{"formula": "the gas-phase reaction Ir(acac)(cod) + H2 → IrH(cod) + Hacac", "case": "acac: acetylacetonato, cod: 1,5-cyclooctadiene", "xc": "ωB97M(2)//ωB97M-V", "remark": "not checked against measurements; the saddle lies below the separated products; oxidative addition wasn't searched", "enthalpy of activation at 298 K (one step, relative to separated reactants) [kJ/mol]": 121.3}
{"formula": "[CoF2(H2O)4]⁺(aq)/[CoF2(H2O)4](aq) half-cell", "xc": "r2SCAN-D4/SMD//B3LYP-D4 with no outer waters and a literature proton hydration energy", "remark": "the same calculation in ωB97M-V/SMD missed its lab check; the method's mean absolute error on like measurements is 0.26 V", "E°_red (vs. SHE) [V]": 1.00}
{"formula": "wurtzite ZnO with Se on 4.17% of the anion sites", "case": "stress-free, Zn48O46Se2 cell", "xc": "DFT-r2SCAN", "remark": "not checked against measurements", "static dielectric constant perpendicular to c at fixed strain": 9.16, "ε_∥(0) for E ∥ c at fixed strain": 10.20}
{"formula": "3C-GaP", "case": "Ru interstitial (Ru(i))", "xc": "DFT-r2SCAN", "nearest-neighbour Ru–Ga distance, charge state +2 [Å]": 2.52, "nearest-neighbour Ru–Ga distance, charge state +1 [Å]": 2.49, "nearest-neighbour Ru–Ga distance, charge state 0 [Å]": 2.47}
{"formula": "surface reaction Mo(NH3)I(ads) → Mo(NH3)(ads) + I(ads) on the Mo/N-terminated (001) plane of β-Mo2N", "xc": "rev-vdW-DF2", "remark": "this method puts whole depositions too far uphill", "reaction energy with each species adsorbed separately [eV]": -0.23}
{"formula": "gas-phase reaction TiHCl3 → TiCl2 + HCl", "xc": "ωB97M(2)//PBE0-D3(BJ)", "remark": "not checked against measurements", "heat of reaction at 298 K (ΔH, negative if exothermic) [kJ/mol]": 217.6}
{"formula": "amorphous InGaZnO4 quenched at 270 K/ps", "case": "O atom (of a hydroxyl; neighbours Zn at 2.00 Å (which has 5 O), Ga at 2.05 Å (6 O), In at 2.25 Å (6 O); H at 0.975 Å; 0.97 Å from the defect) at interstitial H (charge -1; as a hydroxyl; nearest metals Zn at 2.5 Å, Ga at 2.8 Å, In at 2.9 Å, Zn at 3.0 Å and Ga at 3.1 Å)", "xc": "LAK on r2SCAN geometries", "remark": "such values missed their lab check; a learned potential made the glass; metals trap two of the electrons, and in HSE06 such forms are almost never as stable as charge +1; includes a lasting rearrangement of the glass", "¹⁷O quadrupole coupling constant (C_Q) [MHz]": -6.80, "quadrupolar asymmetry parameter η_Q": 0.13}
{"formula": "Ba-doped polar orthorhombic ZrO2 (Pca2₁) with Ba on 3.12% of cation sites and charge-compensating vacancies on 1.56% of O sites", "case": "(001) layer biaxially strained by 0%, one Zr31BaO63 quasirandom cell, no configurational averaging", "xc": "r2SCAN+rVV10", "Bader charge of Ba (average) [e]": 1.53, "Bader charge of Zr (average) [e]": 2.68, "Bader charge of O (average) [e]": -1.34}
{"formula": "dissociative (e,2e) reaction of gas-phase CH2ClI leading to neutral CHClI and the H⁺ ion", "xc": "B2GP-PLYP-D3(BJ)//ωB97X-D3(BJ)", "remark": "this method's mean absolute error is over its lab check's limit", "thermochemical reaction threshold ΔE(0 K) [eV]": 17.57}
{"formula": "amorphous Si3N4 with surface densities of 4.3 NH2 and 4.3 NH per nm²", "case": "reaction N-H* + MoO2Cl2 → N-MoO2Cl* + HCl at a full inhibitor layer of pinacolborane (bound by HBpin + H* → BC6H12O2* + H2; 1.7 per nm²), 1.16 nm² supercell", "xc": "rev-vdW-DF2//r2SCAN+rVV10", "remark": "not checked against measurements; its edge-sharing tetrahedra may be unusually reactive; one patch of a glass that a learned potential made; the slab has a lower form", "reaction energy from the separated reactants to the separated products [eV]": 0.25}
{"formula": "amorphous MoO3 with 4.1 OH/nm² (model of the native oxide on Mo)", "case": "reaction O-H* + Ru(acac)3 → O-Ru(acac)2* + Hacac (Ru(acac)3 = tris(acetylacetonato)ruthenium), surface cell area 1.46 nm², p = 10 Pa", "xc": "transition-state theory on r2SCAN+rVV10", "remark": "this method missed its lab check on sticking probabilities; an electron probably moves on adsorption; an upper limit; from a constrained structure, not a true saddle; one patch of a glass that a learned potential made; the adsorbed molecule is an ion; with estimated vibrations", "activation energy of the reaction from the adsorbed state, from the local Arrhenius slope at 250 °C [eV]": 1.03, "log₁₀ of the Arrhenius prefactor for the surface reaction starting from the adsorbed state, in s⁻¹, at 250 °C": 10.5, "log10 of the first-order rate constant for reaction of the adsorbed species, in s⁻¹, at 250 °C": 0.5}
{"formula": "amorphous indium gallium oxide (In:Ga = 2:1 in atomic ratio) with interstitial oxygen", "case": "at a site where it rests at charge 0 as a peroxide ion, with O bonded to Ga at 1.98 Å, In at 2.30 Å, In at 2.32 Å, and O bonded to Ga at 2.13 Å, In at 2.13 Å, Fermi level at the conduction band minimum, against ½O2", "xc": "DFT-HSE06", "remark": "a learned potential made the glass; not checked against measurements, and a related check on crystals missed; one site in one model", "energy of formation for charge state 0 [eV]": 1.20, "energy of formation for charge state -2 [eV]": -0.56}
{"formula": "aqueous [Fe(C2H7NO)(H2O)4]²⁺", "case": "octahedral, quintet, ligand bound by 1 alcohol OH and 1 amine N, protonated at coordinated alcohol O; ligand, in any protonation state: ethanolamine", "xc": "B3LYP-D4/C-PCM with 12 explicit outer waters", "average Fe–N(amine) bond length [Å]": 2.176, "mean bond length from Fe to the ligand's alcohol OH [Å]": 2.309, "mean bond length ⟨Fe–O_w⟩ [Å]": 2.157, "no. of H-bonds donated to outer H₂O": 9, "count of accepted hydrogen bonds from outer-sphere water": 2}
{"formula": "amorphous In-Ga-O with In:Ga = 1:1", "case": "In atom (bonded to 6 O; 3.22 Å from the defect) at an O vacancy holding two H (charge +2; as one H on metal and a hydroxyl; the missing O was bonded to 1 In and 2 Ga; nearest metals Ga at 1.6 Å, In at 2.1 Å, Ga at 2.7 Å, Ga at 3.0 Å and In at 3.2 Å)", "xc": "HSE06 on r2SCAN geometries", "remark": "such values missed their lab check, which had only other elements; a learned potential made the glass", "quadrupole coupling constant C_Q of ¹¹⁵In [MHz]": 184}
{"formula": "amorphous Ga-Zn oxide (Ga:Zn = 2:1)", "case": "O atom (bonded to 2 Ga and 1 Zn at 1.84 to 1.96 Å), defect-free, quenched sample 1", "xc": "HSE06 on r2SCAN geometries", "remark": "such values missed their lab check; a learned potential made the glass", "¹⁷O quadrupole coupling constant (C_Q) [MHz]": 6.28}
{"formula": "•Ge≡Ge3 defect near the GeO2/Ge(001) interface", "case": "distance from interface 2 into the Ge: 1.4 Å", "xc": "DFT-HSE06", "remark": "one site in one model", "net spin magnetic moment in charge state 0 [μ_B]": 1, "shortest bond length of the Ge atom, to Ge, charge state 0 [Å]": 2.491, "partial charge of the germanium atom from intrinsic atomic orbitals, charge state 0 [e]": 0.12, "highest Hirshfeld atomic spin density, on Ge, q = 0 [μ_B]": 0.46}
{"formula": "the first transition state in the aqueous cleavage of the Si-O bond of Si(OH)-O at a corner of the prism Si6O9, on the edge between its two triangles, whose other corners bear H (a cluster model of SiO2) by HF", "case": "3 further explicit waters, etchant at 1 mol/L, associative path; at this point: Si-F forms", "xc": "B3LYP-D4/C-PCM", "Si(central)–O(leaving) bond length [Å]": 1.643, "magnitude of the imaginary vibrational frequency [1/cm]": 184, "incipient Si–F bond length [Å]": 2.267, "angle between the incoming and leaving groups at the reaction center [°]": 82}
{"formula": "reaction IrF* → Ir* + F* on Ir(111) precovered with 3.9 CO per nm²", "case": "surface cell area 1.03 nm²", "xc": "optB88-vdW//rev-vdW-DF2", "remark": "the same calculation in rev-vdW-DF2 missed its lab check on clean surfaces' barriers; the top lies below the separated reactants or products", "energy barrier for the surface reaction from the adsorbed initial state [eV]": 1.18, "reverse reaction barrier with respect to separately adsorbed products [eV]": -0.15, "ΔE_a,app (covered − clean), with gas-phase reference states [eV]": 0.29}
{"formula": "hydroxylated monoclinic HfO2(-111) slab carrying 2.3 bridging and 2.3 terminal OH groups per square nanometer", "case": "band of the O-H stretch of hydrogen-bonded OH bonded to two Hf (one mode per cell) at the reacting site after the step OH* + EtSH → SEt* + H2O, cell area 1.3 nm²", "xc": "rev-vdW-DF2", "remark": "the product may have lower forms", "average length of the stretching bonds [Å]": 1.005}
{"formula": "amorphous In-Ga-O with In:Ga = 1:2", "case": "O atom (bonded to 2 In and 2 Ga; 3.16 Å from the defect) at interstitial H (charge -1; as H on metal; nearest metals In at 1.8 Å, Ga at 2.1 Å, Ga at 3.1 Å, Ga at 3.4 Å and Ga at 3.7 Å)", "xc": "DFT-r2SCAN", "remark": "such values missed their lab check; a learned potential made the glass; usually not the lowest form at this charge", "¹⁷O quadrupole coupling constant (C_Q) [MHz]": 2.70, "quadrupolar asymmetry parameter η_Q": 0.57}
{"formula": "bilayer heterojunction with a MoSe2 top layer and a polar CuBiP2Se6 bottom layer", "case": "2×2/1×1 stack, matching strain applied to the polar layer, its Cu-free side facing MoSe2 and its polarization P pointing away", "xc": "r2SCAN+rVV10", "remark": "not checked against measurements", "energy of the MoSe2 valence-band top with respect to the polar layer's valence-band top [eV]": 0.491, "vacuum-aligned VBM of MoSe2 (vacuum taken below the polar layer) [eV]": -5.264, "E_CBM(MoSe2) − E_CBM(polar layer) [eV]": 0.383, "vacuum-aligned CBM of MoSe2 (vacuum reference below the polar layer) [eV]": -3.685}
{"formula": "Dy-doped polar orthorhombic ZrO2 (Pca2₁) with Dy on 6.25% of cation sites and charge-compensating vacancies on 1.56% of O sites", "case": "stress-free, one Zr30Dy2O63 SQS, monodomain, 1 = long axis, 3 = polarization direction with fluorite as the nonpolar reference", "xc": "DFT-r2SCAN", "remark": "not checked against measurements", "elastic constant C11 [GPa]": 337, "elastic constant C22 [GPa]": 372, "elastic constant C33 [GPa]": 370, "elastic constant C23 [GPa]": 124, "elastic constant C13 [GPa]": 104, "elastic constant C12 [GPa]": 134}
{"formula": "adsorbate-free Mo (110) facet", "case": "C atom (bonded to O and Mo, and to 3 Mo of the surface; C-O 1.25 Å, C-Mo 2.26 Å, C-surface Mo 2.07 to 2.62 Å) of intact adsorbed Mo(CO)6, at a coverage of 0.89/nm²", "xc": "PBEsol ΔSCF on r2SCAN+rVV10 geometries", "remark": "not checked against measurements; partly dissociated, with a bond stretched by over 18%", "C 1s core-level shift (work function of the adsorbate-free surface added) with respect to C bound to O and Mo in gaseous molybdenum hexacarbonyl [eV]": -3.52}
{"formula": "a free-standing (001) film of 6 cation layers cut from tetragonal (P42/nmc) Hf0.5Zr0.5O2", "case": "indexed on a 3.6 × 3.6 × 5.2 Å cell, Hf and Zr in alternate planes, with 2 H2O taken up on each face per 26 Å² cell", "xc": "HSE06 on r2SCAN+rVV10 geometries", "remark": "not checked against measurements; it may have no barrier to the lower form; sensitive to the arrangement of H; only metastable; the k-mesh can miss a band edge", "VBM depth below the mean vacuum level of the two faces [eV]": 7.25, "EA (average of both surfaces) [eV]": 1.37, "calculated energy gap (counting any surface states) [eV]": 5.89}